First-principles data

1. zirconium sulfocarbide MAX phase in P63/mmc, No. 194, (11-20) facet, film 6.8 angstroms in thickness: LDA (remark: doubtful: it includes the strain energy of another functional's geometry) surface energy per unit area 2.66 J/m²
2. ordered Cd0.5Zn0.5Se in P3m1, No. 156, (11-20) facet, film 6.2 angstroms in thickness: PET-OMat-S (machine-learned potential) surface energy per unit area 0.23 J/m²
3. Al3PAs2 in Cc, No. 9, (010) facet, film 11.9 angstroms in thickness: PET-MAD-S 1.6 (machine-learned potential) surface energy per unit area 0.91 J/m²
4. WMoN2 in P3m1, (11-20) surface, 7.3 Å film: PET-MAD-S 1.6 (machine-learned potential) surface energy per unit area 1.45 J/m²
5. PdSn4 in Ccce, No. 68, (110) facet, film 8.6 angstroms in thickness: PBE surface energy per unit area 0.50 J/m²
6. AgGaSeTe in Cm, (010) surface, 5.9 Å film: PBEsol (remark: doubtful: the cells may differ in a second way, such as a distortion that only some of them made, so their differences needn't come from the stated change) surface energy per unit area 0.58 J/m²
7. Hg in P6/mmm, (11-20) surface, 8.4 Å film: PBE surface energy per unit area 0.09 J/m²
8. LaMnSi in P4/nmm, No. 129, (100) facet, film 10.0 angstroms in thickness: PBEsol surface energy per unit area 1.41 J/m²
9. PdPt in P4/nmm, No. 129, (100) facet, film 5.5 angstroms in thickness: LDA surface energy per unit area 2.38 J/m²
10. wolframite-type scandium orthotantalate, (010) facet, film 17.0 angstroms in thickness: r2SCAN+D3(BJ) surface energy per unit area 1.25 J/m²
11. LiCd in Fd-3m, No. 227, (311) facet, film 7.8 angstroms in thickness: SCAN (remark: doubtful: it includes the strain energy of another functional's geometry) surface energy per unit area 0.82 J/m²
12. Ti4CN3 in R-3m, No. 166, (11-20) facet, film 7.5 angstroms in thickness: LDA (remark: doubtful: it includes the strain energy of another functional's geometry) surface energy per unit area 3.46 J/m²